First-principles data

Q: What does DFT-r2SCAN give for an O atom (of a hydroxyl; neighbours Zn at 1.96 Å (which has 5 O), Zn at 2.10 Å (4 O), In at 2.25 Å (5 O); H at 0.978 Å; 0.98 Å from the defect) at interstitial H (charge -1; as a hydroxyl; nearest metals Zn at 2.4 Å, In at 2.6 Å, In at 2.6 Å, Zn at 2.8 Å and In at 3.2 Å) in InGaZnO4 in the amorphous phase (remark: not checked against measurements; a learned potential made the glass; it may ionize in a larger cell; metals trap two of the electrons, and in HSE06 such forms are almost never as stable as charge +1; includes a lasting rearrangement of the glass; without the cell's charged background, about 0.2 eV higher per unit of positive charge; with the core hole its sign may differ)?
A: The O 1s binding energy shift without final-state effects, relative to the O average in the defect-free film is 0.99 eV and the initial-state O 1s core-level binding energy shift relative to the same atom in the defect-free structure is 0.91 eV.